Simulation summary

Q: What does HSE06 give for CsTlMgSnO4 (R3)?
A: The cell volume per atom is 19 A^3/atom.

Task: estimate the r2SCAN result for pyrochlore Ca2Sb2O7.
Answer: total magnetic moment per atom 0.0 μ_B/atom

Q: What does r2SCAN give for K2MgSn (Cmcm) (ISPIN = 1)?
A: The crystal density is 2.46 g/cc and the cohesive energy per atom is 1.90 eV atom⁻¹.

Q: What does r2SCAN+rVV10 give for K6MgTa2(PO4)6 (P-3)?
A: The total magnetic moment per atom is 0.0 μ_B/atom.

Q: What does r2SCAN give for RuZnGa2 (Fm-3m)?
A: The E_f is 0.0 eV atom⁻¹.

Q: What does r2SCAN give for AlNbO3 (P-62m)?
A: The total magnetic moment per atom is 0.0 μ_B/atom.

Task: estimate the r2SCAN+rVV10 result for Li2Mg2GeTe (R-3m).
Answer: crystal density 3.31 g/cc, energy relative to the most stable decomposition products 58 meV per atom and cohesive energy per atom 2.95 eV atom⁻¹

Q: What does r2SCAN give for Si2B2O7 (P21/c)?
A: The E_f is -2.6 eV atom⁻¹.

Q: What does r2SCAN+rVV10 give for ZnAl6As4Se4 (Pm)?
A: The crystal density is 3.97 g/cc, the energy relative to the most stable decomposition products is 23 meV per atom and the cohesive energy per atom is 3.90 eV atom⁻¹.

Task: estimate the r2SCAN result for CaLaYHfCON2 (P4/nmm).
Answer: cell volume per atom 15 A^3/atom

Task: estimate the r2SCAN result for InAl2N3 (P61).
Answer: crystal density 4.91 g/cc, energy relative to the most stable decomposition products 39 meV per atom and cohesive energy per atom 5.08 eV atom⁻¹

Q: What does r2SCAN+rVV10 give for Ba2RhH2 (I4/mmm)?
A: The E_f is -0.5 eV atom⁻¹.